formula & space group & system & theory & remark & result \\
\hline
clean silicon (111) surface with its 2×2 adatom–rest-atom reconstruction & - & C atom (in CH3; bonded to 3 H, and to Si of the surface) of reacted AlMe2Cl (split into CH3AlCl (on Si) and CH3 (on Si)), adsorbed at a surface density of 0.65 × 10¹⁴ per cm² & r2SCAN+rVV10 & the real surface's full reconstruction is left out; other products may be lower & r(C-H) 1.09 Å; C–Si bond length to the surface 1.88 Å; height above the topmost non-hydrogen atom of the adsorbate-free surface 2.2 Å \\
bare Ir(111) & - & ordered monolayer of the phosphonic acid C8H19O3P (R-PO(OH)2 → RPO3* + H2, R = octyl), 3.93 molecules per nm², 1 per cell & r2SCAN+rVV10 on rev-vdW-DF2 geometries & not checked against measurements & substrate work function before coating 5.64 eV \\
an intermediate of the gas-phase ligand exchange MoBr4 + BCl3 → MoBr3Cl + BBrCl2 & - & triplet, with both the old and the new bonds & r2SCAN-D4//ωB97X-D3(BJ) & not checked against measurements & relative enthalpy ΔH at 298 K (isolated reactants taken as zero) 17.4 kJ mol⁻¹ \\
SiH2N(C(CH3)(NCH3))(CH3) on CoSi2(110) with mixed Co–Si termination & - & - & rev-vdW-DF2 & this method missed its lab check & formation energy referenced to gas-phase CH4, NH3, SiH4 and H2 2.08 eV \\
lone Sb ad-atom on Rh(100) & - & - & DFT (PBEsol) & not checked against measurements & energy change on adsorbing an isolated atom on the surface (negative if bound) -5.714 eV \\
gas-phase abstraction process Al(CH3CH(CH3)O)(CH3)2 + H → Al(CH3CH(CH2)O)(CH3)2 + H2 & - & - & ωB97M-V//ωB97X-D3(BJ) & - & Eckart tunneling correction factor for the highest transition state at 100 °C 2.3; Eckart tunneling correction factor for the highest transition state at 200 °C 1.7; Eckart tunneling correction factor for the highest transition state at 300 °C 1.4; Eckart tunneling correction factor for the highest transition state at 400 °C 1.3 \\
Ge3N4 & P63/m, hexagonal & isostructural with β-Si3N4, shear plane (01-10), shear direction [0001], remaining stresses relaxed & RPBE & - & τ_true(γ = 1.4%) 0.93 GPa; τ_true(γ = 3.5%) 2.30 GPa; τ_true(γ = 7%) 4.54 GPa; τ_true(γ = 10.5%) 6.63 GPa; τ_true(γ = 14%) 8.58 GPa; τ_true(γ = 17.5%) 10.2 GPa \\
clean (110) surface of W & - & reaction CCTBA → CO* + C11H10Co2O5* (dissociative adsorption), cell cross-section 1.13 nm² parallel to the surface & r2SCAN+rVV10 & not checked against measurements; a bond of the adsorbed molecule has already changed & adsorption energy prior to reaction, negative for binding -8.72 eV \\
second transition state in the aqueous cleavage of the Si-H bond of Si(SiH3)3-H (a cluster model of silicon) by OH⁻ & - & no further explicit waters, etchant at 1 mol/L, associative path; at this point: Si-H breaks and H transfer & B3LYP-D4/C-PCM & - & d(Si–H) for the bond to the leaving group 2.433 Å; magnitude of the imaginary vibrational frequency 330 cm-1 \\
isolated Co adatom on Ru(0001) covered with 0.25 ML of O & - & - & r2SCAN+rVV10 & functionals disagree on its spin; the slab's magnetism may be an artefact; the added element's arrangement is assumed & shortest distance to an Ru atom at the most stable adsorption site 2.46 Å; adatom z coordinate at its ground-state site, with the clean surface's topmost atom at z = 0 0.84 Å; QTAIM (Bader) charge at the minimum-energy site 0.35 e; adatom spin moment magnitude (Hirshfeld) at the preferred adsorption site 2.10 Bohr magnetons \\
diamond (C) & - & H(i)–B(C), spin-polarized, total moment 0 μB at charge state 0 and 1 μB at charge state -1 & DFT (r2SCAN) & the pair isn't bound at some charges; from an extrapolated curve; such values missed their lab check & reorganisation energy λ for q = -1, starting at the q = 0 equilibrium geometry 2.90 eV \\
a-GaZnO (Ga:Zn = 1:5) & - & H atom (of a hydroxyl; nearest O at 0.975 and 2.38 Å; its O has Zn at 2.00 Å (which has 4 O), Zn at 2.01 Å (4 O), Zn at 2.04 Å (4 O)) at interstitial H (charge -1; as a hydroxyl; nearest metals Zn at 2.2 Å, Zn at 2.4 Å, Zn at 2.4 Å, Zn at 2.4 Å and Zn at 2.8 Å) & HSE06 on r2SCAN geometries & such values missed their lab check, which had only other elements; a learned potential made the glass; it may ionize in a larger cell; metals trap two of the electrons, and in HSE06 such forms are almost never as stable as charge +1; includes a lasting rearrangement of the glass & ²H C_Q 0.273 MHz; asymmetry parameter η of the electric field gradient tensor 0.04 \\